Calculations on Tl2CaF4 in I4/mmm, tetragonal with DFT-LDA yield a calculated E_gap of 3.6 eV.